First-principles data

We ran r2SCAN + Boltzmann transport on Pd3Be (space group Cmcm, #63) (remark: this method missed its lab check) and found that its phonon-limited resistivity at 295 K (along a) is 3.72 μΩ cm, its phonon-limited resistivity at 295 K (along b) is 5.57 μΩ cm, its phonon-limited resistivity at 295 K (along c) is 7.69 μΩ cm and its phonon-limited resistivity at 295 K (averaged over directions) is 5.19 μΩ cm.
We ran optB88-vdW//rev-vdW-DF2 on the reaction SiH2I2* → SiHI2* + H* on Co/Si-terminated CoSi(100) precovered with 8.5 Cl per nm² (1.17 nm² cell) (remark: the same calculation in rev-vdW-DF2 missed its lab check on clean surfaces' barriers; the layer rearranges into a higher form than its reference, and a lower one may exist) and found that its energy of the transition state relative to the gas-phase reactant is 1.64 eV.
When a C atom (in C10H24N3W; bonded to 3 H and C; one of 6 alike) of reacted W(NtBu)2(NMe2)2 (split into C10H24N3W (on Mo) and C2H6N (on Mo)) on adsorbate-free Mo (110) facet (surface coverage 0.65 nm⁻²) is calculated with PBEsol ΔSCF on r2SCAN+rVV10 geometries (remark: not checked against measurements; other products may be lower; the hole is probably overscreened in this small cell; a charge-transfer final state, so the main line may lie higher), the core-level C 1s binding-energy shift (relative to C bonded to 3 H and C in gaseous W(NtBu)2(NMe2)2, after adding the adsorbate-free surface's work function) is 0.21 eV.
We ran PBE0-D3(BJ)//ωB97X-D3(BJ) on the gas-phase ligand exchange MoH2(EtCp)2 + SiH2Cl2 → MoH(EtCp)2Cl + SiH3Cl (remark: not checked against measurements) and found that its reaction enthalpy at 298 K is 29.1 kJ/mol.
When the gas-phase reaction MoH2Cp2 + cyclo[CH2SiH2CH2SiH2] → MoH(CH2SiH2CH2SiH3)Cp2 (second reactant: a molecular model of a carbosilane ring of two Si; surface modeled: a low-k organosilicate) is calculated with ωB97M-V//ωB97X-D3(BJ) (remark: not checked against measurements), the activation enthalpy at 298 K (from separated reactants, singlet path) is 245.9 kJ/mol.
When a Ga atom (bonded to 4 O; 3.05 Å from the defect) at interstitial H (charge -1; as a hydroxyl; nearest metals Zn at 2.5 Å, Ga at 2.5 Å, Zn at 2.6 Å, Ga at 2.8 Å and Ga at 3.0 Å) in gallium zinc oxide (amorphous, 5 Ga per 1 Zn) is calculated with LAK on r2SCAN geometries (remark: such values missed their lab check; a learned potential made the glass; metals trap two of the electrons), the quadrupole coupling C_Q of ⁷¹Ga is -19.0 MHz.
We ran DFT (r2SCAN) on layered hexagonal (held flat) AlN with Mg on 25% of the cation sites and Hf on 25% of the cation sites, with the dopants confined to every second basal plane (variable-cell relaxation to zero stress, Al24Mg12Hf12N48 supercell) (remark: not checked against measurements) and found that its energy relative to the wurtzite phase is 58.8 meV per formula unit.
When a vacuum-separated HfO2 (101) slab containing 8 cation planes and constructed from the non-centrosymmetric orthorhombic structure (space group Pca2_1) (1×2 slab, polar c axis, 1 added F⁻ at the positive face and as many F on O sites at the negative face per 73 Å² cell) is calculated with PBEsol on r2SCAN+rVV10 geometries (remark: not checked against measurements; includes the effect of the field from its faces' net charge; the bare film is only metastable), the energy change from the bare film (per pair of charges put on the faces, taking up HF and giving off H2O, negative if favorable) is -4.603 eV.
When one Ne atom in a-Zr2Al2O7 (at rest in the deepest energy well of a single cell, centered 2.14 Å from the closest atom of the undisturbed matrix, with a closest contact of 2.36 Å between Ne and O) is calculated with r2SCAN+rVV10 (remark: a learned potential made the glass), the harmonic wavenumber of the guest with the glass held still (highest mode) is 300 cm-1, the harmonic wavenumber of the guest with the glass held still (2nd highest mode) is 240 cm-1 and the harmonic wavenumber of the guest with the glass held still (3rd highest mode) is 200 cm-1.
When Cl incorporated on the O sublattice next to Zn incorporated on the Al sublattice (Cl_O–Zn_Al) in α-aluminium oxide (space group R-3c, #167) (global-minimum configuration found for each charge state) is calculated with DD-r2SCAN (remark: not checked against measurements), the relaxation volume (charge 0) is 15.8 Å³, the slope of the formation energy with tensile biaxial strain in the (001) plane (charge 0) is -443 meV/%, the slope of the formation energy with tensile strain under uniaxial stress along [100] (charge 0, minimum over orientations) is -169 meV/% and the slope of the formation energy with tensile strain under uniaxial stress along [100] (charge 0, maximum over orientations) is -134 meV/%.
We ran hybrid DFT (HSE06) on an As dangling bond (backed by two Ga) with added SH near the interface of Al2O3 on As-terminated GaAs(001) (0.7 Å into the GaAs from interface 1, the upper As-terminated (001) face of GaAs against Al2O3) (remark: one site in one model; the site was built around H, so may be tight; a lower structure may be missing; the passivant doesn't stay bonded at the defect; the defect moves or rebonds away from this site; not checked against measurements) and found that its binding energy (positive if bound) relative to a free SH radical (charge 0 before and after) is 2.54 eV, its binding energy (positive if bound) relative to a free SH radical (Fermi level at the VBM of GaAs) is 1.48 eV, its binding energy (positive if bound) relative to a free SH radical (Fermi level at mid-gap of GaAs) is 2.11 eV and its binding energy (positive if bound) relative to a free SH radical (Fermi level at the CBM of GaAs) is 1.96 eV.
We ran r2SCAN on HSE06 geometries on Ge incorporated on the Si sublattice next to Na at an interstitial site (Ge_Si–Na_i) in low quartz (silicon(IV) oxide) (charge 0, spin 1/2, about C1 symmetry, nucleus: O with 1 Si at 1.60 Å, 1 Ge at 1.91 Å and 1 Na at 2.41 Å, 1.91 Å from the atom with the most spin) (remark: this charge is never the stable one; in a test radical the isotropic part was over 25% off the all-electron value) and found that its isotropic ¹⁷O hyperfine coupling a is -131 MHz and its axial ¹⁷O hyperfine coupling b (A∥ = a + 2b) is -29.1 MHz.
We ran r2SCAN ΔSCF on r2SCAN+rVV10 geometries on an O atom (bonded to H and C) of intact adsorbed HCOOH on pristine Si0.5Ge0.5(100) with buckled dimers in a p(2×2) arrangement (surface coverage 0.82 nm⁻²) (remark: one random arrangement of the alloy; less sure, as electrons probably drifted into a level that the hole pulls down) and found that its core-level O 1s binding energy (from the vacuum level of the adsorbate-free surface, calibrated to one measured line) is 538.89 eV.
We ran TASK on r2SCAN geometries on InAlP2 (P-4m2) with Si on 12.5% of the Al sites (1.4×10²¹ cm⁻³) (ordered alloy, periodic array of neutral dopants, at the undoped r2SCAN lattice, no spin-orbit coupling) (remark: not checked against measurements; the Fermi level is uncertain; the sampled k-points may miss some valleys) and found that its Fermi level above the conduction band edge is 0.214 eV.
When gaseous SeOF3 (name: trifluorooxoselenium) is calculated with binary-encounter-Bethe (BEB) theory on G0W0 levels//ωB97X-D3(BJ) (remark: not checked against measurements), the electron-impact ionization rate coefficient (Maxwellian electrons, kT = 2 eV) is 3.1e-17 m³/s, the electron-impact ionization rate coefficient (Maxwellian electrons, kT = 3 eV) is 4.5e-16 m³/s, the electron-impact ionization rate coefficient (Maxwellian electrons, kT = 5 eV) is 4.7e-15 m³/s and the electron-impact ionization rate coefficient (Maxwellian electrons, kT = 10 eV) is 3.5e-14 m³/s.
We ran RPBE at r2SCAN's lattice on Mg on Sc's site next to interstitial H in cubic Sc2O3 (space group Ia-3) (charge 0, C1 symmetry, local vibrational mode: the 3rd highest of 3, a bend or wag of H across its bond to O) and found that its harmonic wavenumber is 950 cm-1.
We ran RPBE on S trapped at a vacancy in nickel (Ni) (space group Fm-3m, #225) (ferromagnetic state, S–Ni coordination number 12) and found that its shortest S-Ni distance is 2.33 Å and its distance of S from the nearest ideal Ni site (a vacated one) is 0.32 Å.
We ran HISS on F incorporated on the O sublattice (F_O) in zirconium(IV) silicate (ZrSiO4) (space group I4_1/amd, #141) (total spin moment of 0 μB in the +1 charge state and 1 μB in the 0 charge state) (remark: one charge is never the lowest (negative U); such values missed their lab check) and found that its emission width at 0 K (hole capture at charge 0) is 0.60 eV.
We ran PBEsol on HSE06 geometries on a Ga dangling bond (backed by three N) (charge -1; 0.5 Å into the Al0.25Ga0.75N from the interface at the metal face (0001) of Al0.25Ga0.75N; nearest its centre are Ga at 0.0 Å, N at 2.0 Å and N at 2.0 Å) in a stack of Al0.25Ga0.75N capped with Si3N4 on its polar surfaces (remark: atoms' shifts narrowly missed their lab check; one small model of the interface; the defect has rebonded away from its first site) and found that its initial-state N 1s binding-energy shift caused by the defect (one atom 3.1 Å from the defect's centre) is -0.50 eV, its initial-state Ga 2p binding-energy shift caused by the defect (one atom 3.2 Å from the defect's centre) is -0.30 eV, its initial-state Al 2p binding-energy shift caused by the defect (one atom 3.2 Å from the defect's centre, the lower in value of 2 sorts there) is -0.29 eV, its initial-state Al 2p binding-energy shift caused by the defect (one atom 3.2 Å from the defect's centre, the higher in value of 2 sorts there) is -0.18 eV, its initial-state Al 2p binding-energy shift caused by the defect (mean over 2 atoms 3.3 Å from the defect's centre) is -0.27 eV and its initial-state Ga 2p binding-energy shift caused by the defect (one atom 3.3 Å from the defect's centre) is -0.25 eV.
We ran r2SCAN+rVV10//rev-vdW-DF2 on the reaction Co(acac)2(g) + 2/3 Si3H8(g) → CoSi2(s) + 6/5 CH2CCCCH2(g) + 4 CO(g) + 109/15 H2(g) (acac: acetylacetonate) (remark: this method missed its lab check, putting depositions too far uphill) and found that its electronic reaction energy is 10.32 eV, its reaction free energy with each gas at 1 bar (200 °C) is 1.79 eV, its reaction free energy with each gas at 1 bar (300 °C) is 0.33 eV and its reaction free energy with each gas at 1 bar (400 °C) is -1.14 eV.
We ran optB88-vdW//rev-vdW-DF2 on the elementary step CH2CF2* + * → CHCF2* + H* on Rh(100) (remark: not checked against measurements) and found that its reaction energy (each species adsorbed separately) is 0.04 eV.
We ran DFT (r2SCAN) on interstitial Li at the perfect screw dislocation in carborundum (SiC) (space group F-43m, #216) (Burgers vector 1/2⟨110⟩, line along ⟨110⟩, core structure: glide set, reconstructed with a double period, one defect per 12.3 Å of line) and found that its distance from Li to its nearest atom (at the core, charge +1) is 1.93 Å, its Löwdin charge of Li (at the core, charge +1) is 0.79 e, its distance of its best site from the core's centre (charge +1) is 1.4 Å and its excess Voronoi volume of its best site in the clean core (charge +1) is 2.7 %.
We ran LAK on r2SCAN geometries on the P-4m2 phase of GaAlAs2 in which silicon substitutes for 6.25% of the arsenic atoms (1.4×10²¹ dopants per cm³) (ordered alloy, periodically repeated neutral dopants, lattice constants fixed at the undoped r2SCAN values, no SOC) (remark: the same calculation in HSE06 missed its lab check) and found that its computed change in the band gap (undoped host with as many holes in jellium) is 0.018 eV, its rise of the absorption edge (undoped host with as many holes in jellium) is 0.340 eV, its optical effective mass (undoped host with as many holes in jellium) is 0.529 m_e and its unscreened plasma energy (undoped host with as many holes in jellium) is 1.89 eV.
When an H atom (neighbours Zn at 1.77 Å (which has 3 O), Zn at 1.79 Å (3 O), Zn at 1.89 Å (3 O); nearest O at 2.66 and 2.83 Å) at an O vacancy holding one H (charge +1; as H on metal; the missing O was bonded to 4 Zn; nearest metals Zn at 1.9 Å, Zn at 1.9 Å, Zn at 2.1 Å, Zn at 2.6 Å and Zn at 3.2 Å) in indium zinc oxide (amorphous, 1 In per 5 Zn) is calculated with LAK on r2SCAN geometries (remark: such values missed their lab check, which had only other elements; a learned potential made the glass; the sign means little, as η is near 1), the quadrupole coupling C_Q of ²H is -0.034 MHz and the field-gradient asymmetry η is 0.97.
When Y on Ge's site next to a vacancy of O in alpha-quartz GeO2 (space group P3121) (charge 0, spin 1/2, about C1 symmetry, nucleus: Y with 6 O at 2.07 to 3.01 Å, part of the defect, 3.47 Å from the atom with the most spin) is calculated with hybrid DFT (HSE06) (remark: this charge is never the stable one; the isotropic part lacks core polarization), the isotropic ⁸⁹Y hyperfine coupling a is -3.67 MHz and the axial ⁸⁹Y hyperfine coupling b (A∥ = a + 2b) is -0.38 MHz.
We ran harmonic transition-state theory on RPBE//rev-vdW-DF2 on CH3OH* → CH2OH* + H* on Ru(0001) precovered with 2.0 CH2CHCHCH2/nm² (cell cross-section 1.02 nm^2) and found that its log10 of the backward rate constant in s⁻¹ (300 °C, per site at unit coverages) is 5.8.
When a Ga atom (bonded to 4 O at 1.82 to 1.91 Å; 3.2 Å from the defect's centre; 4.0 Å into the amorphous InGaZnO4 from the interface) at an O vacancy (charge 0; 2.4 Å into the amorphous InGaZnO4 from the interface) in a stack of amorphous InGaZnO4 capped with amorphous HfO2 is calculated with HSE06 ΔSCF (remark: atoms' shifts narrowly missed their lab check; one small model of the interface; includes a wider rearrangement of the stack; atoms move off their sites), the core-level Ga 2p binding-energy shift (relative to the same atom without the defect) is 0.19 eV.
We ran ωB97X-D3(BJ) on gaseous MgCp(vinyl)⁻ (doublet, anion of: (cyclopentadienyl)(vinyl)magnesium) (remark: the ion is at best metastable) and found that its shortest Mg-C distance (center to ligand) is 2.147 Å, its longest Mg-C distance (center to ligand) is 2.461 Å and its C-Mg-Cp angle is 125 degrees.
When a C dangling bond with three Si back bonds near the interface of SiO2 on 4H-SiC{0001} polar faces (0.8 Å into the 4H-SiC from interface 2, the C face, (000-1), of 4H-SiC against SiO2, total charge 0, reaction: C-F → bare C + F in a nearby bond) is calculated with HISS + transition-state theory with a kT/h prefactor (remark: one path at one site in one model; the products have a lower arrangement; a lower spin state wasn't relaxed; not checked against measurements), the log10 of the reverse rate per second (at 125 °C) is 9.6 and the log10 of the reverse rate per second (at 400 °C) is 11.2.
When the aqueous oxidation of the Si-Si bond of SiF3-SiF3 (a cluster model of silicon) by peracetic acid (3 further explicit waters, etchant at 1 mol/L, multistep oxidation) is calculated with LC-ωPBE-D3(BJ)/SMD//B3LYP-D4 (remark: this method missed its lab check; in ωB97M-V/SMD it lies below a neighboring minimum, so is no barrier from that side), the Gibbs energy of the third transition state relative to the separated reactants (H transfer, 25 °C) is -6.1 kJ/mol.
When O vacancy in the vicinity of the a-SiO2/a-Al2O3 interface (3.2 Å into a-Al2O3 from interface 2, 3 Al neighbors, E_F = E_VBM(a-Al2O3), O2 molecule reference) is calculated with DFT (r2SCAN) (remark: one site in one model; not checked against measurements), the formation energy (charge 0) is 6.55 eV.
When Al(CH3)3 adsorbed on Al/Co-terminated CoAl(110) precovered with 6.6 Cl per nm² (0.91 nm² cell) is calculated with rev-vdW-DF2 (remark: this method missed its lab check on clean surfaces), the adsorption energy (negative if bound) is -0.48 eV.